Computed values

Cs3VTe3S (space group Pnma), temperature: 300, mass of: S, mass: 79.0 by Boltzmann equation in r2SCAN+rVV10, with S's mass set to 79 => coherence fraction κC/(κP + κC) at 300 K from r2SCAN BTE calculations with one element's mass modified 56.00 %, four-phonon contribution to the total scattering rate of heat-carrying phonons at 300 K with one element's mass modified (BTE, r2SCAN) 24.0 %, κ-weighted median phonon MFP at 300 K with mass substitution on one element (Boltzmann transport, r2SCAN meta-GGA) 4.1 nm, r2SCAN phonon thermal conductivity in the a direction at 300 K from Boltzmann transport theory with one element's mass artificially altered 0.19 W/m·K, r2SCAN lattice thermal conductivity κ_lat in the b direction at 300 K from the Boltzmann transport equation with one element's mass altered 0.19 W/m·K, c-axis lattice thermal conductivity at 300 K from the Boltzmann transport equation in r2SCAN with the atomic mass of one element altered 0.20 W/m·K
LiScS2 (space group P3m1), temperature: 300, grain: 20, mass of: Li, mass: 23.0 by Boltzmann equation in r2SCAN+rVV10, with Li's mass set to 23 => coherence fraction κC/(κP + κC) at 300 K from r2SCAN BTE calculations with one element's mass modified 2.13 %, four-phonon contribution to the total scattering rate of heat-carrying phonons at 300 K with one element's mass modified (BTE, r2SCAN) 10.7 %, κ-weighted median phonon MFP at 300 K with mass substitution on one element (Boltzmann transport, r2SCAN meta-GGA) 43.9 nm, r2SCAN phonon thermal conductivity in the a direction at 300 K from Boltzmann transport theory with one element's mass artificially altered 9.22 W/m·K, r2SCAN lattice thermal conductivity κ_lat in the b direction at 300 K from the Boltzmann transport equation with one element's mass altered 9.22 W/m·K, c-axis lattice thermal conductivity at 300 K from the Boltzmann transport equation in r2SCAN with the atomic mass of one element altered 3.83 W/m·K
zircon-type NbBO4, temperature: 300, mass of: Nb, mass: 180.9 by Boltzmann equation in r2SCAN, with Nb's mass set to 180.9 => coherence fraction κC/(κP + κC) at 300 K from r2SCAN BTE calculations with one element's mass modified 1.09 %, four-phonon contribution to the total scattering rate of heat-carrying phonons at 300 K with one element's mass modified (BTE, r2SCAN) 2.6 %, κ-weighted median phonon MFP at 300 K with mass substitution on one element (Boltzmann transport, r2SCAN meta-GGA) 146.9 nm, r2SCAN phonon thermal conductivity in the a direction at 300 K from Boltzmann transport theory with one element's mass artificially altered 34.32 W/m·K, r2SCAN lattice thermal conductivity κ_lat in the b direction at 300 K from the Boltzmann transport equation with one element's mass altered 34.32 W/m·K, c-axis lattice thermal conductivity at 300 K from the Boltzmann transport equation in r2SCAN with the atomic mass of one element altered 43.15 W/m·K
MoSi2-type OsAl2, temperature: 300, mass of: Al, mass: 9.0 by Boltzmann equation in r2SCAN, with Al's mass set to 9 => coherence fraction κC/(κP + κC) at 300 K from r2SCAN BTE calculations with one element's mass modified 0.31 %, four-phonon contribution to the total scattering rate of heat-carrying phonons at 300 K with one element's mass modified (BTE, r2SCAN) 3.7 %, κ-weighted median phonon MFP at 300 K with mass substitution on one element (Boltzmann transport, r2SCAN meta-GGA) 134.1 nm, r2SCAN phonon thermal conductivity in the a direction at 300 K from Boltzmann transport theory with one element's mass artificially altered 39.52 W/m·K, r2SCAN lattice thermal conductivity κ_lat in the b direction at 300 K from the Boltzmann transport equation with one element's mass altered 39.52 W/m·K, c-axis lattice thermal conductivity at 300 K from the Boltzmann transport equation in r2SCAN with the atomic mass of one element altered 33.00 W/m·K
AgAu3O6 (space group P1), temperature: 300, mass of: O, mass: 64.0 by Boltzmann equation in r2SCAN, with O's mass set to 64 => coherence fraction κC/(κP + κC) at 300 K from r2SCAN BTE calculations with one element's mass modified 0.58 %, four-phonon contribution to the total scattering rate of heat-carrying phonons at 300 K with one element's mass modified (BTE, r2SCAN) 4.0 %, κ-weighted median phonon MFP at 300 K with mass substitution on one element (Boltzmann transport, r2SCAN meta-GGA) 101.0 nm, r2SCAN phonon thermal conductivity in the a direction at 300 K from Boltzmann transport theory with one element's mass artificially altered 15.65 W/m·K, r2SCAN lattice thermal conductivity κ_lat in the b direction at 300 K from the Boltzmann transport equation with one element's mass altered 16.21 W/m·K, c-axis lattice thermal conductivity at 300 K from the Boltzmann transport equation in r2SCAN with the atomic mass of one element altered 7.55 W/m·K
Li2BeSiO4 (space group I-4), temperature: 300, mass of: Be, mass: 183.8 by Boltzmann equation in r2SCAN, with Be's mass set to 183.8 => coherence fraction κC/(κP + κC) at 300 K from r2SCAN BTE calculations with one element's mass modified 1.55 %, four-phonon contribution to the total scattering rate of heat-carrying phonons at 300 K with one element's mass modified (BTE, r2SCAN) 2.8 %, κ-weighted median phonon MFP at 300 K with mass substitution on one element (Boltzmann transport, r2SCAN meta-GGA) 120.7 nm, r2SCAN phonon thermal conductivity in the a direction at 300 K from Boltzmann transport theory with one element's mass artificially altered 16.70 W/m·K, r2SCAN lattice thermal conductivity κ_lat in the b direction at 300 K from the Boltzmann transport equation with one element's mass altered 16.70 W/m·K, c-axis lattice thermal conductivity at 300 K from the Boltzmann transport equation in r2SCAN with the atomic mass of one element altered 20.42 W/m·K
Cu3TaTe4 (space group P-43m), temperature: 300, mass of: Cu, mass: 16.0 by Boltzmann equation in r2SCAN, with Cu's mass set to 16 => coherence fraction κC/(κP + κC) at 300 K from r2SCAN BTE calculations with one element's mass modified 0.45 %, four-phonon contribution to the total scattering rate of heat-carrying phonons at 300 K with one element's mass modified (BTE, r2SCAN) 13.0 %, κ-weighted median phonon MFP at 300 K with mass substitution on one element (Boltzmann transport, r2SCAN meta-GGA) 143.8 nm, r2SCAN phonon thermal conductivity in the a direction at 300 K from Boltzmann transport theory with one element's mass artificially altered 9.00 W/m·K, r2SCAN lattice thermal conductivity κ_lat in the b direction at 300 K from the Boltzmann transport equation with one element's mass altered 9.00 W/m·K, c-axis lattice thermal conductivity at 300 K from the Boltzmann transport equation in r2SCAN with the atomic mass of one element altered 9.00 W/m·K
BeSeO4 (space group I-4), temperature: 300, mass of: Se, mass: 16.0 by Boltzmann equation in r2SCAN+rVV10, with Se's mass set to 16 => coherence fraction κC/(κP + κC) at 300 K from r2SCAN BTE calculations with one element's mass modified 0.80 %, four-phonon contribution to the total scattering rate of heat-carrying phonons at 300 K with one element's mass modified (BTE, r2SCAN) 16.6 %, κ-weighted median phonon MFP at 300 K with mass substitution on one element (Boltzmann transport, r2SCAN meta-GGA) 25.6 nm, r2SCAN phonon thermal conductivity in the a direction at 300 K from Boltzmann transport theory with one element's mass artificially altered 19.33 W/m·K, r2SCAN lattice thermal conductivity κ_lat in the b direction at 300 K from the Boltzmann transport equation with one element's mass altered 19.33 W/m·K, c-axis lattice thermal conductivity at 300 K from the Boltzmann transport equation in r2SCAN with the atomic mass of one element altered 17.53 W/m·K
CuAu-ordered Ga0.5Al0.5N, temperature: 300, mass of: Al, mass: 69.7 by Boltzmann equation in r2SCAN, with Al's mass set to 69.7 => coherence fraction κC/(κP + κC) at 300 K from r2SCAN BTE calculations with one element's mass modified 0.02 %, four-phonon contribution to the total scattering rate of heat-carrying phonons at 300 K with one element's mass modified (BTE, r2SCAN) 5.9 %, κ-weighted median phonon MFP at 300 K with mass substitution on one element (Boltzmann transport, r2SCAN meta-GGA) 239.9 nm, r2SCAN phonon thermal conductivity in the a direction at 300 K from Boltzmann transport theory with one element's mass artificially altered 230.98 W/m·K, r2SCAN lattice thermal conductivity κ_lat in the b direction at 300 K from the Boltzmann transport equation with one element's mass altered 230.98 W/m·K, c-axis lattice thermal conductivity at 300 K from the Boltzmann transport equation in r2SCAN with the atomic mass of one element altered 215.72 W/m·K
Be2SiAs2Te (space group I-4m2), temperature: 300, mass of: Be, mass: 65.4 by Boltzmann equation in r2SCAN+rVV10, with Be's mass set to 65.4 => coherence fraction κC/(κP + κC) at 300 K from r2SCAN BTE calculations with one element's mass modified 0.20 %, four-phonon contribution to the total scattering rate of heat-carrying phonons at 300 K with one element's mass modified (BTE, r2SCAN) 6.9 %, κ-weighted median phonon MFP at 300 K with mass substitution on one element (Boltzmann transport, r2SCAN meta-GGA) 148.2 nm, r2SCAN phonon thermal conductivity in the a direction at 300 K from Boltzmann transport theory with one element's mass artificially altered 36.97 W/m·K, r2SCAN lattice thermal conductivity κ_lat in the b direction at 300 K from the Boltzmann transport equation with one element's mass altered 36.97 W/m·K, c-axis lattice thermal conductivity at 300 K from the Boltzmann transport equation in r2SCAN with the atomic mass of one element altered 20.86 W/m·K
PtS (space group P4_2/mmc), temperature: 300, mass of: S, mass: 20.0 by Boltzmann equation in r2SCAN, with S's mass set to 20 => coherence fraction κC/(κP + κC) at 300 K from r2SCAN BTE calculations with one element's mass modified 0.19 %, four-phonon contribution to the total scattering rate of heat-carrying phonons at 300 K with one element's mass modified (BTE, r2SCAN) 7.6 %, κ-weighted median phonon MFP at 300 K with mass substitution on one element (Boltzmann transport, r2SCAN meta-GGA) 183.8 nm, r2SCAN phonon thermal conductivity in the a direction at 300 K from Boltzmann transport theory with one element's mass artificially altered 72.41 W/m·K, r2SCAN lattice thermal conductivity κ_lat in the b direction at 300 K from the Boltzmann transport equation with one element's mass altered 72.41 W/m·K, c-axis lattice thermal conductivity at 300 K from the Boltzmann transport equation in r2SCAN with the atomic mass of one element altered 69.05 W/m·K
ZnGa4P4S (space group R3m), temperature: 300, mass of: S, mass: 20.0 by Boltzmann equation in r2SCAN+rVV10, with S's mass set to 20 => coherence fraction κC/(κP + κC) at 300 K from r2SCAN BTE calculations with one element's mass modified 0.42 %, four-phonon contribution to the total scattering rate of heat-carrying phonons at 300 K with one element's mass modified (BTE, r2SCAN) 12.1 %, κ-weighted median phonon MFP at 300 K with mass substitution on one element (Boltzmann transport, r2SCAN meta-GGA) 317.0 nm, r2SCAN phonon thermal conductivity in the a direction at 300 K from Boltzmann transport theory with one element's mass artificially altered 42.90 W/m·K, r2SCAN lattice thermal conductivity κ_lat in the b direction at 300 K from the Boltzmann transport equation with one element's mass altered 42.90 W/m·K, c-axis lattice thermal conductivity at 300 K from the Boltzmann transport equation in r2SCAN with the atomic mass of one element altered 34.12 W/m·K